DFT results

Q: What does DFT (r2SCAN) give for the (001) ordered MgSe₀.₈S₀.₂ surface (Immm, No. 71) (terminated by a half-occupied layer of MgSe, with Se beneath, from the bulk band edges)?
A: The ionization potential is 5.35 eV.

Task: estimate the hybrid DFT (HSE06) result for the (20-1) surface of Li2Ti6O13 (C2/m) (ending in Li (out of LiO) over O, O (out of LiO) and Ti, from the bulk band edges).
Answer: ionization potential 6.98 eV

Q: What does r²SCAN+rVV10 give for a (101̄) slab of thallium hafnium selenide Tl₂HfSe₃ (P2₁/m, No. 11) (Tl-terminated, with Se beneath, from the bulk band edges)?
A: The ionization potential is 4.45 eV.

Task: estimate the hybrid DFT (HSE06) result for a (100) slab of calcium niobium oxide Ca₆NbO₈ (Fm3̄m, No. 225) (Ca₂NbO₄-terminated, with O beneath, from the bulk band edges).
Answer: ionization potential 2.95 eV

Task: estimate the hybrid DFT (HSE06) result for a (010) slab of chalcocyanite (copper sulphate) (terminated by a half-occupied layer of Cu, with O beneath, from the bulk band edges).
Answer: ionization potential 9.14 eV

Q: What does DFT (r2SCAN) give for the (210) F3 N1 Sr3 surface (Pm3̄m, No. 221) (terminated by SrN (out of Sr₂NF), with SrF (out of SrF₂) and Sr₂NF beneath, from the bulk band edges)?
A: The ionization potential is 2.14 eV.

Task: estimate the DFT (r2SCAN) result for the (101) Ag1 O8 Rh1 S2 surface (C2/m, No. 12) (O-terminated, with 3 O beneath, from the bulk band edges).
Answer: ionization potential 7.14 eV

Q: What does hybrid DFT (HSE06) give for the (100) surface of RbGdTe4 (P4/nbm) (ending in 2 Te over RbGd, from the bulk band edges)?
A: The ionization potential is 4.30 eV.

Q: What does DFT (r2SCAN) give for the (101) chalcopyrite copper gallium disulfide surface (I4̄2d, No. 122) (Cu-terminated, with S and Cu beneath, from the bulk band edges)?
A: The ionization potential is 5.21 eV.

Task: estimate the hybrid DFT (HSE06) result for a (310) slab of chromium tetrafluoride (CrF₄) (C2/c, No. 15) (F-terminated, with a half-occupied layer of F, F, a half-occupied layer of F, F, F, Cr₂F, 2 F, a half-occupied layer of F, F, 2 Cr, 3 F, a half-occupied layer of F and F beneath, from the bulk band edges).
Answer: ionization potential 10.91 eV

Task: estimate the r²SCAN+rVV10 result for a (010) slab of barium tin sulfide Ba₂SnS₄ (Ama2, No. 40) (terminated by a half-occupied layer of Ba, with S beneath, from the bulk band edges).
Answer: ionization potential 4.63 eV

Q: What does hybrid DFT (HSE06) give for the (001) Co1 Mg1 O12 P4 surface (C2/c, No. 15) (O-terminated, with O and O beneath, from the bulk band edges)?
A: The ionization potential is 9.21 eV.

Q: What does DFT (r2SCAN) give for a (100) slab of vanadium antimonate (VSbO₄) (I4₁md, No. 109) (O-terminated, with VSbO₂ beneath, from the bulk band edges)?
A: The ionization potential is 5.36 eV.

Q: What does DFT (r2SCAN) give for the (101) surface of Be2SnGeP4 (I-4) (ending in half a plane of P over Be, from the bulk band edges)?
A: The ionization potential is 4.95 eV.

Task: estimate the DFT (r2SCAN) result for the (100) surface of Zn3BeO4 (Pmn21) (ending in ZnBeO2 over O, from the bulk band edges).
Answer: ionization potential 6.69 eV

Task: estimate the hybrid DFT (HSE06) result for the (001) perovskite yttrium chromite surface (O-terminated, with 2 O and Y beneath, from the bulk band edges).
Answer: ionization potential 5.69 eV

Q: What does hybrid DFT (HSE06) give for a (010) slab of lanthanum palladium oxide La₄PdO₇ (C2/m, No. 12) (La₄PdO₇-terminated, with La₄PdO₇ beneath, from the bulk band edges)?
A: The ionization potential is 4.85 eV.

Q: What does DFT (r2SCAN) give for the (110) surface of Y4GeO8 (Pnma) (ending in YO over O, from the bulk band edges)?
A: The ionization potential is 4.53 eV.

Task: estimate the hybrid DFT (HSE06) result for a (100) slab of magnesium cadmium oxide MgCd₂O₃ (Cmc2₁, No. 36) (Cd-terminated, with O beneath, from the bulk band edges).
Answer: ionization potential 6.72 eV

Q: What does r²SCAN+rVV10 give for the (010) Ge2 O7 S1 surface (Pmn2₁, No. 31) (terminated by O (out of 3 O), with S, 2 O (out of 3 O) and O beneath, from the bulk band edges)?
A: The ionization potential is 9.56 eV.

Task: estimate the hybrid DFT (HSE06) result for the (001) surface of BaHf(PO4)2 (C2/m) (ending in half a plane of Ba over O, from the bulk band edges).
Answer: ionization potential 5.47 eV

Q: What does DFT (r2SCAN) give for a (110) slab of mercury beryllium sulfide HgBeS₂ (Pna2₁, No. 33) (BeS-terminated, with BeS beneath, from the bulk band edges)?
A: The ionization potential is 6.32 eV.

Q: What does r²SCAN+U give for the (112̄3) huntite-type lanthanum iron borate surface (terminated by 3 O, with B beneath, from the bulk band edges)?
A: The ionization potential is 6.71 eV.

Task: estimate the r²SCAN+U result for the (100) B1 Bi1 Co2 O10 P2 surface (P2₁/m, No. 11) (terminated by B (out of BO₂), with 2 O, 2 O (out of BO₂) and O beneath, from the bulk band edges).
Answer: ionization potential 6.90 eV